Calculated properties

initially unpassivated ruthenium (10-10) surface with nitrogen adsorbed to an areal density of 1.1 atoms/nm², 0.92 nm² cell; r²SCAN+rVV10 (remark: r2SCAN+rVV10's magnetism here may be an artefact); mean Bader charge per added nitrogen atom bonded to 3 Ru -0.90 e; mean N-Ru bond length for added N bonded to 3 Ru 1.926 Å
bare AlAs(110), neutral Ge atom on Al's site, 1.36 nm² cell; HSE06-D3(BJ)//r²SCAN+rVV10 (remark: r2SCAN+rVV10 missed its lab check; its electronic state is in doubt); E_seg(6→2), negative = favourable -0.36 eV; segregation energy from the sixth atomic layer to the third atomic layer, negative if favourable -0.32 eV; ΔE_seg (L6 → L4), <0 favourable -0.21 eV
(2×2) reconstruction of clean GaAs(111)A, reaction GaCl3(g) → GaCl2* + Cl* (dissociative adsorption; GaCl2 goes to the As atom and Cl to the Ga atom) at two bonded surface atoms (bare Ga and bare As), 1.66 nm² cell; rev-vdW-DF2//r²SCAN+rVV10 (remark: r2SCAN+rVV10 missed its lab check on barriers; other bonds change too); reverse reaction barrier 0.58 eV
gas-phase oxidative addition CuCp + CH3CH2I → Cu(C2H5)CpI; ωB97X-D3(BJ); Hirshfeld stockholder charge of the first reactant's copper atom 0.42 e; reacting C-I bond distance in reactant 2 2.13 Å; Mayer bond order of the reacting C-I bond in the second reactant 1.03; second reactant's Hirshfeld charge on the reaction-site carbon atom -0.08 e
alpha-quartz SiO2 in P3221, complex of Al replacing Si and S replacing O, in its lowest form at each charge; DD-r²SCAN (remark: the supercell may bias an open shell's anisotropy; not checked against measurements); minimum principal component of the elastic dipole tensor for q = 0 (positive = expansive) 1.5 eV; middle principal value of the elastic dipole tensor Pij at q = 0 (positive = expands the crystal) 4.8 eV; maximum eigenvalue of the elastic dipole tensor Pij for q = 0 (positive = expansive) 9.5 eV
Si substituting for Al at the Σ5 (210)[001] symmetric tilt grain boundary in CsCl-type NiAl, 1.36 solute atoms per nm²; RPBE (remark: not checked against measurements); segregation energy relative to the equivalent site in bulk NiAl (negative if bound), most stable site -0.24 eV
4H-SiC, Rh interstitial, 4H polytype, charge +2, spin 1/2, about Cs symmetry, nucleus: C with 4 Si at 1.91 to 2.01 Å and 1 Rh at 2.20 Å, 2.2 Å from the atom with the most spin, mean of 2 alike; DD-PBE0 on HSE06 geometries; ¹³C Fermi contact term a 8.51 MHz; anisotropic ¹³C HFC A_aniso (A∥ = A_iso + 2A_aniso) 2.10 MHz; Voronoi atomic spin population ρ 0.014 electrons
aqueous equilibrium [Mn(C2H3O2)(H2O)4]⁺ + H2O ⇌ [Mn(C2H3O2)(OH)(H2O)4] + H⁺, ligand, in any protonation state: acetate; r²SCAN-D4/SMD//B3LYP-D4 with no outer waters and a literature proton hydration energy (remark: the same calculation in ωB97M-V/SMD missed its lab check; the method's mean absolute error on like measurements is 4.0 log units); acid ionization constant (pK_a) at 25 °C 12.1
Sn diffusion along the Σ3 (112)[1-10] symmetric tilt grain boundary in bcc Mo; DFT (PBEsol) (remark: the same calculation in r2SCAN missed its lab check); Q along [1-10] (formation + migration) 3.85 eV; Q along [11-1] (formation + migration) 3.56 eV; activation energy in the easiest direction minus the bulk value -0.43 eV; effective boundary activation energy with segregation, Qgb + E_seg, minus the bulk activation energy (lowest-Q direction) -0.66 eV
(10-10) surface of β-Si3N4 terminated by NH2 (4.5 nm⁻²) and NH (4.5 nm⁻²), etch step (*N)3Si(NH2) + HCl(g) → (*N)2SiCl(NH2) + *NH (HCl breaking the Si-N back bond), 1.32 nm² cell; HSE06-D3(BJ)//r²SCAN+rVV10 (remark: not checked against measurements); product energy relative to the separated reactants 0.48 eV; reaction energy from separated reactants to product at the most favorable site found 0.37 eV
amorphous In-Ga-Zn oxide (In:Ga:Zn = 1:1:2), Zn atom (bonded to 4 O at 1.82 to 2.08 Å), defect-free, quenched sample 8; DFT (r2SCAN) (remark: such values missed their lab check; a learned potential made the glass); C_Q(⁶⁷Zn) -24.7 MHz; asymmetry parameter of the nuclear quadrupole interaction 0.56
two-layer stack of CdI2-type ZnBr2 atop ZrS2 in antiparallel AbC BaC order, sites lettered from the bottom, anions in capitals, strained to a common lattice; r²SCAN+rVV10 (remark: not checked against measurements); total energy minus that of the AbC AcB-stacked structure 9.27 meV per unit cell; vertical separation between the closest atomic planes of neighboring layers 3.215 Å; ΔV (top vacuum − bottom vacuum) 66.8 mV; interlayer shear mode of rigid layers 13.3 1/cm; wavenumber of the rigid-layer breathing mode 32.9 1/cm; Δne transferred from the lower to the upper layer -1.80 ×10¹² cm⁻²
the first transition state in the aqueous cleavage of the Si-O bond of Si(OH)3-OAs(OH)2 (a cluster model of arsenic-doped oxide) by water (helped by NH3), 3 further explicit waters, etchant at 1 mol/L, associative path; at this point: Si-O forms and H transfer; B3LYP-D4/C-PCM; d(Si–O) for the bond to the leaving group 1.665 Å; abs(ν_imag) 709 1/cm; incipient Si–O bond length 1.952 Å; angle between the forming bond and the leaving-group bond 87 deg
the gas-phase ligand exchange Hf(N(CH3)2)4 + Si2H6 → HfH(N(CH3)2)3 + CH3N(CH3)SiH2SiH3; ωB97X-D3(BJ); S(products) − S(reactants) at 298 K and 1 bar 15.8 J/(mol K); vibrational zero-point term in ΔrH 2.8 kJ/mol
P/1H-WS2 (one P atom, free-standing monolayer, one top-side V_S), where it lands from above; r²SCAN+rVV10; maximum guest harmonic frequency in the rigid-sheet approximation 344 1/cm; harmonic vib. freq. of the guest (2nd highest, frozen host) 342 1/cm; fixed-sheet ν̃_harm of the 3rd highest guest mode 334 1/cm
(Mg + Sb)-doped rutile TiO2 (16-f.u. cell, Ti sites substituted with 1 Mg and 2 Sb), lowest arrangement found, stress-free, space group Cm; HSE06 on r²SCAN+rVV10 geometries (remark: not checked against measurements; the rutile cell can't hold a distortion that may lower it; its symmetry isn't settled); calculated VBM–CBM gap 3.41 eV